First-principles data

- formation of cyclo[CCH$_2$CH$_2$CHCCHCH$_2$CH]* and H* from cyclo[CCHCH$_2$CH$_2$CHCHCH$_2$CH]* on the Pt(111) facet: optB88-vdW//rev-vdW-DF2 (remark: the same calculation in rev-vdW-DF2 missed its lab check) E$_{TS}$ − E$_{IS}$, with the adsorbed reactant as initial state 0.62 eV
- surface reaction CH$_2$* → CH* + H* over θ-CuAl$_2$(101) (Al/Cu termination): RPBE//rev-vdW-DF2 E$_{TS}$ − E$_{IS}$, with the adsorbed reactant as initial state 1.21 eV
- reaction AlH3(N(CH3)3)* → AlH3* + N(CH3)3* on Ir(111) precovered with 2.5 Me-amd per nm², 1.61 nm² cell, Me-amd: N,N'-dimethylacetamidinate: optB88-vdW//rev-vdW-DF2 (remark: the same calculation in rev-vdW-DF2 missed its lab check on clean surfaces' barriers; it may split as it lands; the barrier may be too high, as the path starts above the reactants' lowest state) E$_{TS}$ − E$_{IS}$, with the adsorbed reactant as initial state 1.51 eV
- CHCC* → CH* + C2* on TaN(10$\bar{1}$1) (ε phase, N-term.): r2SCAN+rVV10//rev-vdW-DF2 (remark: the same calculation in rev-vdW-DF2 missed its lab check) E$_{TS}$ − E$_{IS}$, with the adsorbed reactant as initial state 1.27 eV
- reaction AlCl3* → AlCl2* + Cl* on Al-terminated RuAl(100) precovered with 1.9 tmm per nm², 1.07 nm² cell, tmm: trimethylenemethane: optB88-vdW//rev-vdW-DF2 (remark: the same calculation in rev-vdW-DF2 missed its lab check on clean surfaces' barriers; the saddle has no imaginary mode on a rigid slab; the saddle is mainly another motion than the bond's breaking) E$_{TS}$ − E$_{IS}$, with the adsorbed reactant as initial state 1.08 eV, transition-state energy referenced to the vapor-phase reactant -1.56 eV
- the reaction Al(CH3CH(CH2)CH3)Cl2* → Al(CH3CH(CH2)CH3)Cl* + Cl* on Al/Cu-terminated η2-CuAl(001) (axes b < c < a): RPBE//rev-vdW-DF2 E$_{TS}$ − E$_{IS}$, with the adsorbed reactant as initial state 0.65 eV, transition-state energy referenced to the vapor-phase reactant -0.47 eV
- *Mo(CH$_2$CHCHCH$_2$)$_3$ → *Mo(CH$_2$CHCHCH$_2$)$_2$(CH$_2$CHCCH$_2$) + *H on Mo(110) predosed with hydrogen to 11.4 atoms nm⁻², 1.75 nm² surface supercell: rev-vdW-DF2 (remark: this method missed its lab check on clean surfaces' barriers) E$_{TS}$ − E$_{IS}$, with the adsorbed reactant as initial state 0.57 eV, transition-state energy referenced to the vapor-phase reactant -2.62 eV
- Cl atom transfer from adsorbed CH$_3$Cl to the Al-terminated NiAl(100) surface, leaving CH$_3$*: optB88-vdW//rev-vdW-DF2 (remark: the same calculation in rev-vdW-DF2 missed its lab check) E$_{TS}$ − E$_{IS}$, with the adsorbed reactant as initial state 0.18 eV, transition-state energy referenced to the vapor-phase reactant -0.33 eV
- Rh(acac)2(ad) → Rh(CH$_3$C(O)CHC(CH$_2$)O)(acac)(ad) + H(ad) on the (100) face of rhodium, acac: acetylacetonate: rev-vdW-DF2 (remark: this method missed its lab check) E$_{TS}$ − E$_{IS}$, with the adsorbed reactant as initial state 0.31 eV
- decomposition of surface-bound CH$_4$ to surface-bound CH$_3$ and H on Si-terminated NiSi$_2$(111) bearing a CH$_3$ precoverage of 5.2 per nm², 1.15 nm² surface supercell: RPBE//rev-vdW-DF2 E$_{TS}$ − E$_{IS}$, with the adsorbed reactant as initial state 2.14 eV, transition-state energy relative to the separately adsorbed products 1.79 eV, transition-state energy referenced to the vapor-phase reactant 2.18 eV, change in apparent activation energy relative to the clean surface, both measured from the gas phase 0.27 eV
- CH$_3$CH(CH$_3$)OH(ads) → CH$_3$CH(CH$_2$)OH(ads) + H(ads) on Ru(0001) at a CH$_2$CHCH$_2$ precoverage of 2.9 nm⁻², 1.02 nm² surface supercell: RPBE//rev-vdW-DF2 (remark: the reactant is unbound in this method, so this means little) E$_{TS}$ − E$_{IS}$, with the adsorbed reactant as initial state 1.22 eV
- decomposition of chemisorbed or physisorbed HCHO to surface-bound HCO and H on Si/Ti-terminated Ti$_5$Si$_3$(0001): optB88-vdW//rev-vdW-DF2 (remark: the same calculation in rev-vdW-DF2 missed its lab check; the program warned about an electronic state) E$_{TS}$ − E$_{IS}$, with the adsorbed reactant as initial state 0.86 eV, transition-state energy referenced to the vapor-phase reactant -2.29 eV